Simulation summary

a-InGaZnO (In:Ga:Zn = 1:1:2), Zn atom (bonded to 4 O; 2.75 Å from the defect) at interstitial H (charge +1; as a hydroxyl; nearest metals In at 2.5 Å, Zn at 2.5 Å, In at 2.7 Å, In at 2.7 Å and Zn at 2.7 Å)
functional: HSE06 on r2SCAN geometries
remark: such values missed their lab check; a learned potential made the glass
QCC C_Q for Zn-67: -23.0 MHz

cubic AgTe3 [#229], r2SCAN structure
functional: LAK + Boltzmann transport with a constant relaxation time
remark: the same calculation in r2SCAN missed its lab check on Hall coefficients for a constant mean free path; without dispersion, so weakly bound layers or chains may lie too far apart; the lattice has imaginary phonons at 295 K in one or more functionals
low-field ordinary Hall constant at 295 K (positive if hole-like): -1.79 ×10⁻¹⁰ m³/C

Σ3 (77-5)//(-1 -1 11) asymmetric [1-10] tilt boundary of a rock-salt TiN bicrystal
functional: DFT (PBEsol)
remark: not checked against measurements
separation energy: 2.70 J m-2

amorphous-phase InGaZnO4, O atom (bonded to 1 In, 1 Ga and 2 Zn; to 1 In, 2 Ga and 1 Zn without the defect; 2.34 Å from the defect) at an O vacancy holding one H (charge -1; as H on metal; the missing O was bonded to 1 In, 1 Ga and 2 Zn; nearest metals Zn at 1.9 Å, Zn at 2.1 Å, In at 2.7 Å, Ga at 2.7 Å and Zn at 3.1 Å)
functional: HSE06 on r2SCAN geometries
remark: such values missed their lab check; a learned potential made the glass; metals trap two of the electrons, and in HSE06 such forms are almost never as stable as charge +1
¹⁷O quadrupole coupling constant (C_Q): 3.61 MHz

bare Ru(0001), reaction [C6H15O3Si]* + Ru(chd)(CO)3 → [C6H15O3Si]Ru(chd)(CO)2* + CO (Ru(chd)(CO)3 = tricarbonyl(1,3-cyclohexadiene)ruthenium) at a full inhibitor layer of trimethoxy(propyl)silane (bound by Si(nPr)(OMe)3 → SiC6H15O3* + ½ H2; 1.9 per nm²), 1.57 nm² cell
functional: r2SCAN+rVV10
net Bader charge of the reacting O atom at the TS: -1.39 e
net Bader charge of the reacting Ru atom at the TS: 0.80 e
net Bader charge of the reacting C atom at the TS: 1.17 e

cubic W [#229], nitrogen atoms inserted at random interstitial positions, 12.0 per 100 lattice sites
functional: DFT (PBEsol)
root mean square deviation (RMSD) of atomic positions from the lattice sites: 0.20 Å
largest principal strain against the perfect crystal at equal volume (in any cell, uncertain by up to 2 points): 1.3 %
average number of W neighbors per interstitial atom: 5.8

bromellite (BeO), Li_Be center
functional: r2SCAN with HSE06 band edges + a polaron self-interaction correction
remark: the host's gap may be too narrow; this method missed its lab check
charge-state transition level (0/−) referenced to the VBM: 1.85 eV
charge-state transition level (0/−) under the CBM: 7.71 eV

SiI2(CH3)2 adsorbate on Mo(110)
functional: rev-vdW-DF2
remark: some starts fell apart, so it may be short-lived
vibrational zero-point energy change accompanying adsorption: -0.02 eV
net adsorbate charge (Bader partitioning of the electron density): -0.15 e
ΔΦ_ads at an area of 1.12 nm² per adsorbate: -1.37 eV
top harmonic vibrational frequency of the adsorbed species: 3035 cm⁻¹

tetragonal Bi2PdO4 [#108], r2SCAN structure
functional: r2SCAN + SOC
remark: it has a gap, or nearly one, in some functional, so may be no metal
ballistic conductance per unit area across the (001) plane: 0.107 ×10¹⁵ S/m²
ballistic conductance per unit area across the (100) plane: 0.0958 ×10¹⁵ S/m²
ballistic conductance per unit area across the (110) plane: 0.0958 ×10¹⁵ S/m²
ballistic conductance per unit area across the (101) plane: 0.109 ×10¹⁵ S/m²
ballistic conductance per unit area across the (111) plane: 0.110 ×10¹⁵ S/m²

Cu2O(100) with a bridging OH density of 5.6 nm⁻², as a model of the native oxide on Cu, H2O adsorbed on a full inhibitor layer of butanethiol (bound by BuSH + OH* → C4H9S* + H2O; 5.6 per nm²), 1.43 nm² cell
functional: transition-state theory on optB88-vdW//r2SCAN+rVV10
remark: r2SCAN+rVV10 missed its lab check on layers' densities and losses
Arrhenius activation energy Ea,des for desorption of the intact molecule, T = 250 °C: 0.05 eV
log10 of the molecular desorption rate constant in s⁻¹ at 150 °C: 12.5
log10 of the molecular desorption rate constant in s⁻¹ at 250 °C: 12.6
log10 of the molecular desorption rate constant in s⁻¹ at 350 °C: 12.7
log10 of the molecular desorption rate constant in s⁻¹ at 450 °C: 12.7

one C atom filling a single Ir vacancy 0.8 Å beneath the Si-terminated (011) facet of IrSi, axes b < a < c, C relaxes off the site
functional: BEEF-vdW on rescaled rev-vdW-DF2 geometries
remark: the same calculation in rev-vdW-DF2 missed its lab check on pure metals; reference state: a whole plane shifted sideways, so it may depend on the slab's size
segregation energy ΔE_seg referenced to a like site 3.5 Å beneath the surface (negative values favour this site): -0.17 eV

wurtzite GaN with Ti on 12.5% of the cation sites and compensating vacancies on 4.17% of the cation sites, stress-free, one quasi-random Ga40Ti6N48 cell
functional: DFT (r2SCAN)
remark: not checked against measurements
square of the thickness-mode electromechanical coupling factor kt: 2.4 %

diffusion of the Si self-interstitial in bulk C54 TiSi2
functional: DFT (PBEsol)
remark: the same calculation in r2SCAN missed its lab check
barrier to migration: 0.10 eV

intermediate in the aqueous cleavage of the In-N bond of [In(OH)3-NH2]⁻ (a cluster model of InN in an alkali) by HF, 3 further explicit waters, etchant at 1 mol/L, a path on which the metal first binds the new group; at this point: with the bond whole and a new group other than water on the metal
functional: ωB97M-V/SMD//B3LYP-D4
Wiberg bond order (WBO) of the indium–nitrogen bond to the leaving group: 0.31
intrinsic atomic orbital partial charge on the central indium atom: 1.57 e
intrinsic atomic orbital (IAO) charge of the departing nitrogen: -0.81 e
Wiberg index of the In–F bond just formed: 0.35

monoclinic ZrO2 [P21/c], Cu on Zr's site, charge 0, spin 1/2, about C1 symmetry, nucleus: O with 2 Zr at 2.08 to 2.11 Å and 1 O at 2.38 Å, with the most spin
functional: DD-PBE0 on HSE06 geometries
Fermi contact hyperfine coupling a_iso of ¹⁷O: -40.2 MHz
anisotropic ¹⁷O hyperfine coupling constant b (A∥ = a + 2b): -118 MHz
¹⁷O NQCC: -13.0 MHz
atomic spin population (Voronoi partitioning): 0.771 electrons

Ni + Rb system (two neutral atoms in free space), lowest electronic state found, relative to the separate atoms
functional: scalar-relativistic r2SCAN
remark: not checked against measurements
potential energy of interaction with the atoms 0.6 Å apart: 932.5 eV
potential energy of interaction with the atoms 0.7 Å apart: 537.0 eV
potential energy of interaction with the atoms 0.8 Å apart: 300.7 eV
potential energy of interaction with the atoms 0.9 Å apart: 174.5 eV
potential energy of interaction with the atoms 1 Å apart: 104.9 eV
potential energy of interaction with the atoms 1.1 Å apart: 64.52 eV

dissociative ionization of gas-phase HfHF3 by electron impact to give HfF3⁺ + H + 2e⁻
functional: B2GP-PLYP-D3(BJ)//ωB97X-D3(BJ)
remark: not checked against measurements
thermodynamic threshold energy at 0 K: 11.38 eV

a-InGaZnO (In:Ga:Zn = 5:1:6), O atom (bonded to 3 In and 1 Zn; 3.88 Å from the defect) at interstitial H (charge -1; as a hydroxyl; nearest metals Zn at 2.4 Å, Zn at 2.5 Å, In at 2.7 Å, Zn at 2.9 Å and Zn at 3.3 Å)
functional: DFT (r2SCAN)
remark: not checked against measurements; a learned potential made the glass; it may ionize in a larger cell; metals trap two of the electrons, and in HSE06 such forms are almost never as stable as charge +1; without the cell's charged background, about 0.2 eV higher per unit of positive charge; with the core hole its sign may differ
initial-state O 1s core-level shift (CLS) from the mean O binding energy in the defect-free film: 0.41 eV
initial-state O 1s core-level binding energy shift relative to the same atom in the defect-free structure: 0.07 eV

H_O (one H on an O site) in amorphous In-Ga-Zn oxide with In:Ga:Zn = 2:1:1, mean over sites
functional: DFT (r2SCAN)
remark: a learned potential made the glass; not checked against measurements
reaction energy per H for filling the vacancy from H2 gas (negative = favorable), charge state 0 when empty and +1 when filled, Fermi level at the CBM: -0.65 eV
reaction energy per H for filling the vacancy from H2 gas (negative = favorable), charge state +2 when empty and +1 when filled, Fermi level at the CBM: -0.27 eV

adsorbed layer of atomic fluorine on NiSi(010) (Ni/Si-terminated, cell axes b < a < c), 1.16 nm² cell
functional: r2SCAN+rVV10//rev-vdW-DF2
remark: not checked against measurements; the surface itself rearranges
E_f per adsorbate at 10.4 nm⁻² (average, referenced to F2(g)): -4.17 eV

the gas-phase reaction Ta(OtBu)5 + NH3 → Ta(NH2)(OtBu)4 + tBuOH
functional: transition-state theory on r2SCAN-D4//PBE0-D3(BJ)
remark: not checked against measurements; the saddle lies below the separated products; the barrier from the reactants' complex may be much higher
log10 of the reaction frequency per molecule (s⁻¹) in 100 Pa of co-reactant at 200 °C: -0.1
log10 of the reaction frequency per molecule (s⁻¹) in 100 Pa of co-reactant at 300 °C: 0.2
log10 of the reaction frequency per molecule (s⁻¹) in 100 Pa of co-reactant at 400 °C: 0.4

t-ZrO2:Y (P42/nmc) with 6.25% Y on the cation sublattice and 1.56% charge-compensating V_O on the O sublattice, clamped to the polar phase's (111) plane at -2% biaxial strain, in its own lowest orientation, one quasi-random Zr30Y2O63 cell
functional: r2SCAN+rVV10
effective number of nearest neighbors of Y: 7.7
average length of bonds to Y: 2.308 Å
effective number of nearest neighbors of Zr: 6.7
average length of bonds to Zr: 2.150 Å
effective number of nearest neighbors of O: 3.4
average length of bonds to O: 2.158 Å

F-covered amorphous SiO2 (4.1 F atoms/nm²), ligand transfer F* + AlCl(CH3)2 → CH3* + AlFCl(CH3), which hands CH3 to a top Si atom (originally bonded to 3 O and 1 F), 1.45 nm² cell
functional: transition-state theory on ωB97M-V//r2SCAN+rVV10 with a CCSD(T) cluster correction
remark: r2SCAN+rVV10 missed its lab check on barriers; a higher saddle may lie on the way; one patch of a glass that a learned potential made
log10 of the rate per vacant site in s⁻¹ for barrier crossing from the gas phase, 1 Torr and 150 °C: -9.1
log10 of the rate per vacant site in s⁻¹ for barrier crossing from the gas phase, 1 Torr and 250 °C: -7.5
log10 of the rate per vacant site in s⁻¹ for barrier crossing from the gas phase, 1 Torr and 350 °C: -6.4
lg(k/s⁻¹) at 150 °C, reactant already adsorbed: -5.5
lg(k/s⁻¹) at 250 °C, reactant already adsorbed: -2.4
lg(k/s⁻¹) at 350 °C, reactant already adsorbed: -0.2

Sc-doped wurtzite GaN with Sc on 25% of cation sites, confined to alternate (0001) planes, stress-free, Ga36Sc12N48 cell, single domain
functional: hybrid DFT (HSE06)
remark: the same calculation in r2SCAN+rVV10 missed its lab check
piezoelectric coefficient d33: 5.8 pm/V
piezoelectric coefficient d31: -2.5 pm/V
piezoelectric coefficient d15: -3.8 pm/V
d33,f (clamped film, along c): 3.92 pm/V